transition-state theory on rev-vdW-DF2//r2SCAN+rVV10 run on hydroxylated rutile SnO2(110), with 4.7 terminal OH and 4.7 bridging OH per nm², reaction O-[C3H9Si]* + Hf(NMe2)4 → O-Hf(NMe2)3* + [C3H9Si]NMe2 (Hf(NMe2)4 = tetrakis(dimethylamido)hafnium) at a full inhibitor layer of (dimethylamino)trimethylsilane (bound by SiMe3(NMe2) + H* → SiC3H9* + C2H7N; 2.3 per nm²), less one molecule per cell,, 1.29 nm² cell, gas at 10 Pa (remark: not checked against measurements; from a constrained structure, not a true saddle; other bonds change too; sensitive to the slab's thickness; with estimated vibrations) finished: log10 of the rate constant of the reaction from the adsorbed state in s⁻¹ (250 °C) = -19.1